c-CeO2(111) (fluorite, Fm-3m, free-standing slab, 5 cation layers), clean film held at -2% biaxial lattice strain by r2SCAN+rVV10 (remark: not checked against measurements) -> tension-positive in-plane stress of the strain-matched bulk in the direction of the 7.52 Å cell edge -5.58 GPa, transverse in-plane stress in an equally strained bulk crystal (⊥ to the cell's 7.52 Å side, tension taken as positive) -5.58 GPa, σ12 magnitude for bulk material strained to match the film (axis 1 along the 7.52 Å cell edge, axis 2 in-plane) 0.00 GPa, surface stress fxx (x along the 7.52 Å cell edge, tensile > 0) 3.58 N/m, surface stress perpendicular to the 7.52 Å cell edge (tensile positive) 3.57 N/m, shear surface stress abs(f12) (axis 1 along the 7.52 Å lattice vector) 0.01 N/m